Relaxed structures from a DFT study of As on Ga's site near the interface of pseudomorphic In0.5Ga0.5As on InP(001)

They can include metastable forms and reference structures, such as a clean host or a free molecule. Learned potentials proposed many of the starting structures, and made any amorphous part.

A periodic cell (As57Ga23In72P40), relaxed in r2SCAN:
192
Lattice="11.8138 0 0 0 11.8138 0 0 0 35.5036" pbc="T T T"
As 4.377 1.573 0.762
As 10.282 1.573 0.764
As 1.535 4.34 0.763
As 7.441 4.339 0.764
As 4.376 7.48 0.764
As 10.285 7.481 0.761
As 1.535 10.245 0.764
As 7.443 10.249 0.762
In 0.004 0.004 2.2
In 5.912 0.006 2.2
Ga 2.959 2.959 2.234
Ga 8.865 2.96 2.237
In 0.005 5.914 2.199
In 5.912 5.912 2.201
Ga 2.959 8.866 2.237
Ga 8.87 8.871 2.231
As 1.609 1.464 3.677
As 7.515 1.465 3.683
As 4.309 4.452 3.683
As 10.218 4.456 3.682
As 1.608 7.371 3.683
As 7.52 7.378 3.672
As 4.311 10.361 3.682
As 10.22 10.361 3.686
In 0.011 2.961 5.126
In 5.913 2.959 5.133
In 0.013 8.87 5.136
In 5.923 8.87 5.124
Ga 2.961 0.01 5.156
Ga 8.869 0.011 5.161
Ga 2.959 5.913 5.16
Ga 8.87 5.926 5.151
As 4.322 1.485 6.613
As 10.238 1.491 6.61
As 1.596 4.432 6.612
As 7.5 4.455 6.596
As 4.338 7.391 6.599
As 10.237 7.393 6.614
As 1.605 10.347 6.614
As 7.502 10.347 6.612
Ga 8.878 2.997 8.042
In 0.013 0.012 8.086
In 5.912 0.009 8.086
Ga 2.958 2.959 8.076
In 0.013 5.913 8.088
In 5.904 5.907 8.089
Ga 2.994 8.878 8.056
Ga 8.877 8.879 8.063
As 7.494 1.555 9.494
As 1.659 7.381 9.509
As 7.511 7.396 9.53
As 10.228 10.341 9.54
As 1.607 1.489 9.554
As 4.314 4.424 9.556
As 10.23 4.436 9.553
As 4.337 10.335 9.563
Ga 8.852 0.091 10.923
Ga 2.963 0.001 11.017
In 0.008 2.958 11.031
In 5.91 2.968 11.041
Ga 2.975 5.913 11.025
Ga 8.81 5.883 10.997
In 5.896 8.802 11.032
In 0.071 8.85 10.96
As 10.272 7.334 12.426
As 7.449 10.46 12.398
As 4.328 1.458 12.492
As 10.233 1.463 12.482
As 1.576 4.466 12.49
As 7.468 4.463 12.514
As 4.342 7.337 12.532
As 1.593 10.361 12.486
As 9.66 9.66 13.135
Ga 2.97 2.98 13.919
Ga 8.87 2.967 13.902
Ga 2.968 8.872 13.908
In 0.045 0.048 14.024
In 5.87 0.005 14.06
In 11.801 5.884 14.052
In 5.99 5.977 14.116
As 7.689 7.531 15.315
As 1.644 1.544 15.44
As 7.497 1.538 15.416
As 4.314 4.413 15.414
As 10.168 4.391 15.45
As 1.618 7.413 15.411
As 4.315 10.249 15.457
As 10.206 10.333 15.46
Ga 8.73 5.928 16.818
Ga 8.77 0.014 16.881
In 5.877 2.955 16.938
In 11.795 2.95 16.926
Ga 2.952 5.89 16.859
In 5.976 8.719 16.865
In 11.795 8.775 16.935
Ga 2.956 11.788 16.852
As 4.349 1.357 18.347
As 10.256 1.353 18.331
As 1.523 4.526 18.343
As 10.221 7.234 18.338
As 4.353 7.274 18.343
As 1.503 10.421 18.315
As 7.396 10.399 18.333
As 7.43 4.504 18.363
In 2.936 2.944 19.896
In 8.845 2.93 19.904
In 2.931 8.85 19.882
In 8.851 8.856 19.886
In 11.795 11.796 19.947
In 5.884 5.89 19.952
In 11.792 5.901 19.95
In 5.889 11.792 19.952
P 1.452 1.486 21.394
P 7.362 1.477 21.403
P 4.417 4.39 21.405
P 10.329 4.39 21.4
P 1.456 7.398 21.396
P 7.363 7.399 21.39
P 4.41 10.298 21.396
P 10.329 10.3 21.401
In 5.894 2.939 22.898
In 11.801 2.941 22.899
In 2.937 5.897 22.856
In 8.844 5.898 22.851
In 5.891 8.846 22.891
In 11.802 8.848 22.899
In 2.936 11.803 22.856
In 8.847 11.798 22.862
P 7.377 4.428 24.349
P 10.317 7.363 24.35
P 4.41 1.456 24.352
P 10.319 1.457 24.353
P 1.469 4.427 24.352
P 4.411 7.365 24.351
P 1.468 10.335 24.353
P 7.373 10.33 24.351
In 2.944 2.946 25.828
In 8.85 2.946 25.827
In 5.896 5.898 25.827
In 11.802 5.898 25.828
In 8.849 8.85 25.826
In 2.944 8.852 25.827
In 5.896 11.804 25.828
In 11.803 11.805 25.831
P 1.466 1.469 27.303
P 7.372 1.469 27.301
P 4.422 4.423 27.302
P 10.328 4.423 27.303
P 1.465 7.376 27.302
P 7.372 7.374 27.303
P 4.422 10.329 27.304
P 10.327 10.328 27.302
In 5.9 2.948 28.778
In 11.807 2.949 28.779
In 2.947 5.902 28.779
In 8.853 5.902 28.78
In 5.901 8.855 28.779
In 11.807 8.855 28.778
In 2.947 11.809 28.78
In 8.853 11.809 28.779
P 4.419 1.48 30.254
P 10.325 1.48 30.253
P 1.477 4.418 30.254
P 7.383 4.418 30.254
P 4.419 7.387 30.254
P 10.325 7.387 30.254
P 1.476 10.324 30.254
P 7.383 10.325 30.254
In 11.811 -0.001 31.709
In 5.904 5.906 31.71
In 11.811 5.905 31.71
In 5.904 11.812 31.71
In 2.95 2.952 31.751
In 8.858 2.952 31.75
In 2.951 8.859 31.75
In 8.858 8.859 31.751
P 1.468 1.452 33.208
P 7.376 1.453 33.206
P 4.434 4.453 33.208
P 10.341 4.453 33.208
P 1.47 7.359 33.206
P 7.375 7.359 33.208
P 4.434 10.359 33.208
P 10.342 10.36 33.207
In 2.955 0.002 34.713
In 8.862 0.004 34.711
In 0.001 2.956 34.66
In 5.909 2.956 34.659
In 2.955 5.91 34.712
In 8.861 5.909 34.713
In 0.003 8.863 34.657
In 5.909 8.863 34.66

A periodic cell (As57Ga23In72P40, charge -2), relaxed in r2SCAN:
192
Lattice="11.8138 0 0 0 11.8138 0 0 0 35.5036" pbc="T T T"
As 7.428 10.251 0.748
As 4.369 1.567 0.753
As 10.275 1.569 0.76
As 1.526 4.34 0.753
As 7.436 4.337 0.76
As 4.369 7.478 0.76
As 10.278 7.47 0.75
As 1.527 10.244 0.76
Ga 2.946 2.953 2.225
Ga 8.853 2.952 2.24
In 5.9 5.905 2.205
In 11.808 5.905 2.204
Ga 2.947 8.86 2.24
Ga 8.85 8.86 2.21
In 5.896 11.812 2.204
In 11.804 11.811 2.207
As 1.596 1.465 3.667
As 7.496 1.459 3.676
As 4.291 4.441 3.667
As 10.204 4.447 3.677
As 1.595 7.366 3.678
As 7.498 7.384 3.659
As 10.193 10.336 3.657
As 4.294 10.355 3.681
In 5.888 2.952 5.134
In 11.81 2.951 5.135
Ga 8.85 5.93 5.14
In 5.897 8.86 5.142
In 11.796 8.86 5.13
Ga 8.846 11.791 5.142
Ga 2.938 0.008 5.16
Ga 2.95 5.902 5.157
As 10.22 1.442 6.566
As 4.305 1.474 6.611
As 1.583 4.432 6.606
As 7.47 4.468 6.565
As 4.305 7.38 6.603
As 10.218 7.382 6.609
As 1.56 10.347 6.59
As 7.477 10.339 6.616
Ga 8.847 2.955 7.958
Ga 2.927 8.869 8.049
Ga 2.943 2.956 8.08
In 5.9 5.921 8.102
In 11.81 5.905 8.099
Ga 8.851 8.862 8.077
In 5.873 11.798 8.117
In 11.797 11.81 8.101
As 1.585 1.484 9.545
As 7.476 1.565 9.451
As 10.22 4.334 9.454
As 4.296 4.435 9.548
As 1.578 7.412 9.54
As 4.271 10.296 9.54
As 7.51 7.391 9.552
As 10.188 10.347 9.556
Ga 8.836 0.138 10.928
Ga 8.885 5.81 10.911
In 0.002 2.961 11.031
In 5.894 2.955 11.03
Ga 2.949 5.94 11.015
In 5.944 8.892 11.048
In 11.794 8.876 11.048
Ga 2.934 11.797 11.008
As 7.432 10.575 12.328
As 10.288 7.173 12.362
As 4.29 1.468 12.477
As 10.243 1.468 12.487
As 7.497 4.445 12.467
As 1.589 4.458 12.482
As 4.336 7.384 12.484
As 1.551 10.372 12.518
As 8.388 8.364 13.425
Ga 2.923 2.94 13.911
Ga 8.859 2.955 13.908
Ga 2.95 8.864 13.912
In 5.918 0.063 13.98
In 0.031 5.893 14.031
In 5.931 5.912 13.995
In 11.695 11.728 14.082
As 9.993 10.178 15.331
As 1.58 1.466 15.397
As 7.538 1.529 15.445
As 4.275 4.39 15.4
As 10.222 4.377 15.441
As 1.59 7.462 15.447
As 4.34 10.303 15.401
As 7.507 7.257 15.574
Ga 8.983 0.007 16.824
Ga 2.96 5.925 16.835
Ga 2.962 11.801 16.833
In 0.026 2.93 16.926
In 5.907 2.972 16.902
In 5.958 8.877 16.926
In 11.733 8.973 16.853
Ga 8.899 5.832 16.961
As 4.377 1.372 18.33
As 1.556 4.539 18.34
As 4.381 7.298 18.336
As 1.549 10.427 18.337
As 7.49 10.478 18.339
As 10.286 1.408 18.395
As 7.451 4.474 18.411
As 10.321 7.294 18.356
In 0.027 0.005 19.941
In 2.969 2.953 19.881
In 5.914 5.917 19.943
In 2.963 8.862 19.888
In 8.871 8.862 19.875
In 5.923 11.811 19.936
In 8.878 2.941 19.966
In 0.027 5.917 19.954
P 1.49 1.508 21.411
P 7.378 1.477 21.44
P 4.447 4.408 21.406
P 10.365 4.429 21.434
P 1.494 7.41 21.422
P 7.389 7.416 21.404
P 4.445 10.319 21.407
P 10.36 10.313 21.401
In 2.97 0.007 22.855
In 0.017 2.959 22.902
In 5.915 2.956 22.902
In 2.97 5.905 22.861
In 8.873 5.927 22.862
In 0.011 8.864 22.895
In 5.918 8.868 22.893
In 8.877 11.796 22.864
P 4.433 1.473 24.368
P 10.343 1.469 24.359
P 1.497 4.441 24.369
P 7.4 4.446 24.358
P 4.439 7.379 24.361
P 10.343 7.388 24.37
P 7.399 10.339 24.371
P 1.494 10.351 24.359
In 0.011 0.002 25.829
In 5.917 0.002 25.83
In 2.963 2.955 25.836
In 8.87 2.955 25.823
In 0.009 5.91 25.83
In 5.918 5.91 25.831
In 2.963 8.863 25.825
In 8.87 8.863 25.84
P 1.482 1.478 27.312
P 7.391 1.48 27.308
P 4.441 4.434 27.311
P 10.345 4.432 27.308
P 1.483 7.388 27.309
P 7.39 7.384 27.314
P 4.439 10.339 27.308
P 10.347 10.343 27.314
In 2.959 0 28.781
In 8.866 0.004 28.781
In 0.005 2.955 28.78
In 5.913 2.955 28.78
In 2.959 5.909 28.78
In 8.867 5.906 28.783
In 0.006 8.862 28.78
In 5.912 8.862 28.781
P 4.428 1.487 30.256
P 10.335 1.487 30.256
P 1.486 4.424 30.255
P 7.392 4.423 30.256
P 4.428 7.393 30.256
P 10.335 7.393 30.257
P 1.486 10.331 30.256
P 7.393 10.332 30.256
In 0.001 0 31.711
In 5.908 0 31.711
In 8.862 2.953 31.75
In 0.002 5.907 31.711
In 5.908 5.907 31.71
In 2.954 8.861 31.75
In 2.955 2.954 31.753
In 8.861 8.861 31.753
P 1.469 1.454 33.205
P 7.377 1.456 33.202
P 4.436 4.455 33.206
P 10.342 4.451 33.202
P 1.471 7.362 33.203
P 7.376 7.36 33.205
P 4.433 10.361 33.202
P 10.343 10.361 33.205
In 8.857 0.003 34.711
In 5.905 2.953 34.661
In 11.809 2.952 34.66
In 2.951 5.908 34.713
In 8.859 5.902 34.709
In -0.001 8.859 34.66
In 5.9 8.859 34.658
In 2.95 11.811 34.712

A periodic cell (As57Ga23In72P40, charge +1, net moment 1 μB), relaxed in r2SCAN:
192
Lattice="11.8138 0 0 0 11.8138 0 0 0 35.5036" pbc="T T T"
As 4.37 1.569 0.761
As 10.278 1.569 0.762
As 1.529 4.333 0.76
As 7.438 4.333 0.762
As 4.37 7.477 0.762
As 10.276 7.474 0.759
As 1.53 10.241 0.762
As 7.435 10.239 0.759
Ga 2.947 2.948 2.232
Ga 8.855 2.947 2.234
In 5.902 5.902 2.193
In 11.807 5.901 2.193
Ga 2.948 8.856 2.235
Ga 8.85 8.851 2.228
In 5.901 11.807 2.193
In 11.808 11.809 2.195
As 1.596 1.454 3.679
As 7.502 1.45 3.678
As 4.297 4.445 3.674
As 10.205 4.444 3.679
As 1.594 7.358 3.678
As 7.5 7.359 3.682
As 10.2 10.346 3.669
As 4.298 10.352 3.68
In 5.895 2.946 5.119
In 11.806 2.949 5.127
In 5.893 8.852 5.129
In 11.797 8.851 5.118
Ga 8.849 11.795 5.149
Ga 2.944 5.897 5.154
Ga 8.85 5.897 5.158
Ga 2.946 11.809 5.159
As 4.31 1.477 6.609
As 10.219 1.454 6.591
As 1.584 4.42 6.609
As 7.482 4.415 6.605
As 4.301 7.377 6.609
As 10.217 7.377 6.607
As 1.568 10.328 6.596
As 7.482 10.326 6.61
Ga 8.842 2.912 8.04
In 0 0 8.083
Ga 2.946 2.948 8.075
In 5.891 5.894 8.078
In 11.807 5.899 8.079
Ga 2.913 8.843 8.056
Ga 8.841 8.841 8.062
In 5.893 11.807 8.082
As 7.491 1.468 9.548
As 4.298 4.42 9.55
As 10.228 4.354 9.488
As 7.491 7.373 9.535
As 4.249 10.342 9.507
As 10.208 10.325 9.526
As 1.592 1.479 9.552
As 1.569 7.383 9.558
Ga 8.867 5.812 10.922
Ga 8.91 0.024 10.994
In 5.897 2.947 11.025
In 11.811 2.939 11.035
Ga 2.94 5.905 11.017
In 0.009 8.918 11.025
In 5.836 8.868 10.957
Ga 2.932 11.808 11.027
As 10.27 7.261 12.391
As 7.45 10.384 12.422
As 4.329 1.444 12.489
As 10.251 1.446 12.509
As 1.576 4.447 12.489
As 7.486 4.439 12.479
As 4.311 7.361 12.483
As 1.562 10.381 12.528
As 8.059 8.059 13.132
Ga 2.934 2.927 13.921
Ga 8.848 2.938 13.909
Ga 2.936 8.848 13.914
In 5.919 0.019 14.044
In 5.856 5.856 14.021
In 0.032 5.902 14.053
In 11.729 11.742 14.113
As 10.027 10.196 15.312
As 1.591 1.489 15.41
As 7.55 1.509 15.447
As 4.26 4.364 15.44
As 10.223 4.371 15.413
As 4.288 10.309 15.409
As 7.51 7.379 15.455
As 1.587 7.467 15.455
Ga 8.989 11.79 16.833
Ga 2.955 0.015 16.864
In 0.029 2.95 16.936
In 5.926 2.955 16.926
Ga 2.947 5.934 16.862
Ga 8.951 5.891 16.887
In 5.926 8.942 16.932
In 11.743 9.005 16.865
As 4.383 1.383 18.34
As 1.552 4.548 18.346
As 7.461 4.553 18.329
As 4.404 7.303 18.314
As 10.324 7.325 18.329
As 1.55 10.447 18.341
As 7.494 10.484 18.338
As 10.29 1.407 18.363
In 2.968 2.963 19.904
In 8.875 2.979 19.917
In 2.975 8.872 19.892
In 8.867 8.864 19.897
In 0.02 0.017 19.963
In 5.928 0.009 19.959
In 0.016 5.931 19.96
In 5.923 5.925 19.956
P 1.487 1.517 21.406
P 7.39 1.518 21.401
P 4.451 4.422 21.394
P 10.357 4.434 21.405
P 1.495 7.424 21.397
P 7.389 7.42 21.403
P 4.45 10.325 21.397
P 10.354 10.323 21.392
In 2.968 0.011 22.866
In 8.875 0.01 22.861
In 0.011 2.969 22.907
In 5.918 2.968 22.907
In 2.968 5.919 22.865
In 8.871 5.924 22.873
In 0.014 8.876 22.901
In 5.917 8.874 22.907
P 4.436 1.482 24.354
P 10.342 1.481 24.351
P 1.494 4.452 24.353
P 7.399 4.451 24.355
P 4.436 7.387 24.354
P 10.346 7.393 24.354
P 1.494 10.357 24.353
P 7.401 10.359 24.352
In 0.008 0.01 25.833
In 5.917 0.01 25.835
In 2.961 2.963 25.834
In 8.868 2.962 25.834
In 0.009 5.918 25.835
In 5.915 5.917 25.837
In 2.961 8.869 25.834
In 8.87 8.872 25.834
P 1.483 1.486 27.304
P 7.391 1.485 27.305
P 4.439 4.439 27.304
P 10.347 4.439 27.303
P 1.483 7.393 27.305
P 7.391 7.394 27.303
P 4.44 10.346 27.303
P 10.347 10.348 27.304
In 2.959 0.006 28.783
In 8.866 0.006 28.784
In 0.005 2.96 28.782
In 5.912 2.959 28.782
In 2.958 5.913 28.784
In 8.866 5.913 28.783
In 0.005 8.867 28.782
In 5.912 8.867 28.782
P 4.429 1.49 30.255
P 10.336 1.49 30.255
P 1.487 4.427 30.255
P 7.394 4.427 30.254
P 4.429 7.397 30.254
P 10.336 7.397 30.254
P 1.487 10.334 30.254
P 7.394 10.334 30.255
In 0.002 0.002 31.71
In 5.908 0.002 31.71
In 0.002 5.909 31.71
In 5.908 5.908 31.709
In 2.955 2.955 31.752
In 8.861 2.955 31.751
In 2.954 8.862 31.751
In 8.862 8.862 31.752
P 1.471 1.454 33.207
P 7.378 1.454 33.207
P 4.438 4.456 33.207
P 10.344 4.455 33.206
P 1.471 7.361 33.207
P 7.378 7.361 33.206
P 4.436 10.363 33.206
P 10.344 10.362 33.207
In 5.905 2.952 34.657
In 11.811 2.951 34.656
In 2.951 5.905 34.711
In 8.858 5.903 34.708
In 5.903 8.858 34.654
In 11.811 8.859 34.657
In 2.951 11.812 34.71
In 8.858 11.812 34.71

A periodic cell (As57Ga23In72P40), relaxed in r2SCAN:
192
Lattice="11.8138 0 0 0 11.8138 0 0 0 35.5036" pbc="T T T"
As 4.37 1.567 0.763
As 10.277 1.568 0.763
As 1.528 4.334 0.762
As 7.436 4.334 0.764
As 4.37 7.476 0.763
As 10.275 7.472 0.761
As 1.528 10.241 0.764
As 7.433 10.24 0.761
Ga 2.946 2.948 2.233
Ga 8.854 2.948 2.236
In 5.901 5.903 2.199
In 11.806 5.901 2.199
Ga 2.946 8.856 2.236
Ga 8.848 8.85 2.23
In 5.899 11.808 2.199
In 11.807 11.809 2.201
As 1.595 1.455 3.682
As 7.501 1.452 3.681
As 4.296 4.443 3.676
As 10.204 4.442 3.683
As 1.594 7.36 3.681
As 7.499 7.36 3.686
As 4.297 10.35 3.682
As 10.199 10.344 3.672
In 5.894 2.947 5.125
In 11.806 2.948 5.133
In 5.892 8.852 5.135
In 11.796 8.851 5.123
Ga 2.944 5.897 5.155
Ga 8.85 5.896 5.16
Ga 2.945 11.808 5.159
Ga 8.849 11.795 5.15
As 4.309 1.475 6.612
As 10.219 1.452 6.595
As 1.583 4.422 6.613
As 7.481 4.416 6.609
As 4.301 7.374 6.613
As 10.216 7.374 6.611
As 1.567 10.33 6.599
As 7.482 10.328 6.613
Ga 8.841 2.911 8.041
In 0.001 0 8.088
Ga 2.946 2.949 8.076
In 5.892 5.895 8.085
In 11.806 5.898 8.085
Ga 2.912 8.843 8.055
Ga 8.841 8.843 8.063
In 5.892 11.808 8.087
As 10.224 4.353 9.493
As 7.49 7.38 9.539
As 4.245 10.341 9.508
As 10.207 10.325 9.53
As 1.591 1.484 9.555
As 7.489 1.471 9.552
As 4.297 4.419 9.553
As 1.568 7.386 9.561
Ga 8.865 5.816 10.923
Ga 8.908 0.024 10.996
In 5.897 2.949 11.03
In 11.808 2.94 11.04
Ga 2.941 5.907 11.016
In 0.009 8.919 11.03
In 5.832 8.871 10.959
Ga 2.93 11.809 11.024
As 10.27 7.261 12.396
As 7.446 10.386 12.425
As 4.329 1.441 12.49
As 10.25 1.445 12.513
As 1.576 4.449 12.491
As 7.485 4.444 12.482
As 4.311 7.36 12.485
As 1.563 10.384 12.531
As 8.058 8.06 13.132
Ga 2.934 2.927 13.919
Ga 8.847 2.94 13.901
Ga 2.936 8.849 13.908
In 5.857 5.858 14.023
In 5.918 0.023 14.052
In 0.034 5.902 14.06
In 11.73 11.745 14.114
As 10.033 10.192 15.316
As 1.591 1.495 15.414
As 7.55 1.516 15.45
As 4.259 4.363 15.44
As 10.221 4.37 15.415
As 4.286 10.308 15.411
As 7.51 7.387 15.458
As 1.589 7.472 15.457
Ga 8.989 11.792 16.819
Ga 2.952 0.016 16.859
In 0.027 2.952 16.937
In 5.923 2.957 16.925
Ga 2.947 5.933 16.853
Ga 8.947 5.894 16.879
In 5.923 8.946 16.936
In 11.743 9.002 16.866
As 4.381 1.381 18.343
As 1.556 4.55 18.347
As 7.462 4.553 18.331
As 4.401 7.3 18.316
As 10.322 7.321 18.333
As 1.553 10.447 18.344
As 7.498 10.486 18.338
As 10.288 1.403 18.363
In 2.969 2.963 19.895
In 8.874 2.977 19.904
In 5.923 5.925 19.947
In 2.974 8.871 19.883
In 8.867 8.864 19.886
In 0.021 0.017 19.952
In 5.928 0.007 19.95
In 0.015 5.929 19.952
P 1.488 1.517 21.405
P 7.389 1.517 21.4
P 4.452 4.421 21.394
P 10.356 4.43 21.403
P 1.495 7.422 21.396
P 7.39 7.42 21.401
P 4.45 10.323 21.396
P 10.355 10.322 21.391
In 2.968 0.01 22.856
In 8.875 0.009 22.851
In 0.01 2.968 22.898
In 5.918 2.966 22.899
In 2.968 5.917 22.856
In 8.871 5.922 22.862
In 0.014 8.874 22.891
In 5.917 8.873 22.899
P 10.342 1.479 24.349
P 7.401 10.357 24.35
P 4.436 1.48 24.352
P 7.4 4.45 24.353
P 1.494 4.451 24.352
P 4.436 7.386 24.353
P 10.346 7.39 24.351
P 1.494 10.356 24.35
In 0.008 0.009 25.826
In 5.917 0.008 25.828
In 2.961 2.961 25.827
In 8.868 2.961 25.827
In 0.009 5.916 25.828
In 5.915 5.915 25.831
In 2.961 8.868 25.827
In 8.87 8.871 25.827
P 1.482 1.484 27.302
P 7.39 1.484 27.303
P 4.438 4.438 27.303
P 10.346 4.438 27.301
P 1.483 7.392 27.303
P 7.391 7.392 27.302
P 4.439 10.345 27.301
P 10.346 10.346 27.303
In 2.958 0.005 28.779
In 8.865 0.005 28.78
In 0.004 2.958 28.778
In 5.911 2.958 28.778
In 2.958 5.912 28.78
In 8.865 5.912 28.779
In 0.004 8.866 28.778
In 5.912 8.866 28.778
P 4.428 1.489 30.254
P 10.335 1.489 30.254
P 1.486 4.426 30.254
P 7.393 4.427 30.253
P 4.428 7.396 30.253
P 10.335 7.396 30.254
P 1.486 10.334 30.253
P 7.393 10.334 30.254
In 0.001 0.001 31.709
In 5.907 0.002 31.709
In 8.861 2.955 31.75
In 0.001 5.908 31.709
In 5.907 5.908 31.709
In 2.953 8.862 31.75
In 2.954 2.955 31.751
In 8.861 8.862 31.751
P 1.47 1.454 33.207
P 7.377 1.454 33.207
P 4.436 4.455 33.208
P 10.343 4.454 33.206
P 1.47 7.361 33.207
P 7.377 7.36 33.206
P 4.435 10.362 33.206
P 10.343 10.362 33.207
In 5.904 2.951 34.659
In 11.81 2.951 34.658
In 2.95 5.905 34.712
In 8.857 5.903 34.71
In 5.902 8.858 34.657
In 11.81 8.858 34.66
In 2.95 11.811 34.712
In 8.857 11.812 34.712

A periodic cell (As57Ga23In72P40, charge -1, net moment 1 μB), relaxed in r2SCAN:
192
Lattice="11.8138 0 0 0 11.8138 0 0 0 35.5036" pbc="T T T"
As 4.369 1.57 0.755
As 10.274 1.572 0.759
As 1.526 4.34 0.754
As 7.434 4.338 0.76
As 4.368 7.479 0.759
As 10.277 7.475 0.753
As 1.526 10.245 0.76
As 7.43 10.249 0.751
In 5.899 0.002 2.201
In 11.806 0.002 2.201
Ga 2.947 2.956 2.226
Ga 8.854 2.955 2.237
In 5.901 5.91 2.201
In 11.809 5.908 2.2
Ga 2.947 8.862 2.237
Ga 8.85 8.862 2.218
As 1.597 1.466 3.669
As 7.499 1.462 3.677
As 4.294 4.448 3.669
As 10.206 4.452 3.677
As 1.595 7.369 3.678
As 7.501 7.382 3.666
As 10.197 10.348 3.662
As 4.297 10.357 3.679
In 5.893 2.958 5.13
In 11.811 2.957 5.131
Ga 8.853 5.927 5.145
In 5.899 8.864 5.137
In 11.798 8.863 5.126
Ga 8.849 11.802 5.147
Ga 2.943 0.008 5.156
Ga 2.949 5.907 5.157
As 4.308 1.482 6.607
As 10.223 1.458 6.577
As 1.584 4.435 6.607
As 7.476 4.463 6.577
As 4.309 7.385 6.604
As 10.22 7.388 6.609
As 1.567 10.347 6.591
As 7.483 10.341 6.614
Ga 8.845 2.958 7.986
Ga 2.925 8.864 8.048
In 11.804 0.002 8.094
Ga 2.947 2.959 8.076
In 5.903 5.923 8.099
In 11.811 5.911 8.094
Ga 8.851 8.862 8.075
In 5.884 11.812 8.1
As 1.589 1.49 9.544
As 7.482 1.552 9.474
As 4.299 4.438 9.546
As 10.22 4.359 9.473
As 1.582 7.41 9.544
As 4.266 10.321 9.521
As 10.195 10.349 9.548
As 7.505 7.397 9.555
Ga 8.851 0.116 10.941
Ga 8.876 5.825 10.931
In -0.001 2.96 11.03
In 5.895 2.961 11.026
Ga 2.952 5.934 11.014
In 5.902 8.902 11.018
In 11.807 8.895 11.035
Ga 2.932 11.804 11.009
As 7.433 10.543 12.349
As 10.306 7.204 12.38
As 4.298 1.467 12.473
As 10.245 1.465 12.488
As 7.492 4.445 12.476
As 1.589 4.457 12.48
As 4.335 7.378 12.485
As 1.562 10.374 12.517
As 8.272 8.266 13.345
Ga 2.919 2.93 13.908
Ga 8.855 2.946 13.906
Ga 2.947 8.855 13.91
In 5.908 0.055 13.989
In 0.038 5.886 14.043
In 5.893 5.879 14.012
In 11.709 11.734 14.077
As 10.018 10.176 15.309
As 1.582 1.468 15.399
As 7.535 1.517 15.44
As 4.263 4.366 15.416
As 10.218 4.37 15.431
As 1.593 7.456 15.448
As 4.326 10.3 15.398
As 7.494 7.274 15.558
Ga 2.948 5.913 16.844
Ga 2.955 11.797 16.835
Ga 8.957 11.782 16.808
In 0.017 2.924 16.924
In 5.905 2.95 16.912
Ga 8.902 5.83 16.943
In 5.929 8.879 16.932
In 11.728 8.961 16.853
As 4.369 1.361 18.332
As 1.547 4.526 18.339
As 4.375 7.282 18.335
As 10.312 7.288 18.345
As 1.542 10.42 18.329
As 7.48 10.46 18.334
As 10.277 1.378 18.362
As 7.446 4.48 18.392
In 2.961 2.942 19.884
In 8.867 2.921 19.936
In 0.013 5.904 19.95
In 5.908 5.904 19.948
In 2.949 8.849 19.884
In 8.862 8.848 19.878
In 0.016 11.806 19.936
In 5.914 11.798 19.937
P 1.478 1.495 21.401
P 7.372 1.471 21.424
P 4.438 4.397 21.401
P 10.351 4.405 21.411
P 1.481 7.398 21.411
P 7.381 7.404 21.401
P 4.435 10.304 21.396
P 10.351 10.303 21.393
In 0.007 2.947 22.896
In 5.908 2.945 22.898
In 2.96 5.896 22.858
In 8.864 5.905 22.855
In 0.002 8.854 22.892
In 5.908 8.856 22.892
In 2.959 11.807 22.85
In 8.869 11.79 22.859
P 4.424 1.461 24.357
P 10.335 1.46 24.352
P 1.486 4.431 24.359
P 7.392 4.433 24.353
P 4.429 7.369 24.355
P 10.334 7.372 24.356
P 1.485 10.34 24.352
P 7.391 10.332 24.36
In 2.955 2.946 25.829
In 8.863 2.946 25.822
In 0.002 5.902 25.826
In 5.91 5.901 25.827
In 2.955 8.855 25.823
In 8.862 8.851 25.831
In 0.003 11.807 25.825
In 5.91 11.807 25.826
P 1.475 1.471 27.305
P 7.383 1.472 27.302
P 4.433 4.426 27.304
P 10.338 4.425 27.302
P 1.476 7.38 27.303
P 7.383 7.377 27.307
P 4.432 10.332 27.303
P 10.339 10.333 27.304
In 0 2.949 28.777
In 5.907 2.949 28.776
In 2.953 5.903 28.777
In 8.861 5.901 28.779
In 0 8.856 28.777
In 5.906 8.856 28.777
In 2.954 11.809 28.778
In 8.861 11.81 28.777
P 4.423 1.482 30.252
P 10.33 1.482 30.252
P 1.481 4.419 30.252
P 7.387 4.419 30.253
P 4.423 7.389 30.252
P 10.33 7.389 30.253
P 1.48 10.326 30.252
P 7.388 10.326 30.253
In 2.951 2.951 31.75
In 8.858 2.95 31.748
In 5.905 5.904 31.708
In 11.812 5.904 31.708
In 2.951 8.858 31.748
In 8.858 8.858 31.75
In 5.905 11.811 31.708
In 11.812 11.811 31.708
P 1.466 1.452 33.204
P 7.374 1.453 33.202
P 4.433 4.453 33.204
P 10.339 4.452 33.202
P 1.467 7.359 33.203
P 7.373 7.359 33.203
P 4.431 10.36 33.202
P 10.34 10.36 33.204
In 8.857 0.002 34.709
In 5.904 2.953 34.658
In 11.808 2.952 34.657
In 2.95 5.908 34.711
In 8.856 5.904 34.709
In 5.9 8.86 34.656
In 11.811 8.86 34.658
In 2.948 11.812 34.711
